Computed values

We ran rev-vdW-DF2 on half-Heusler LiMgSb and found that its density is 3.48 g/cm³ and its energy relative to competing phases is -81 meV per atom.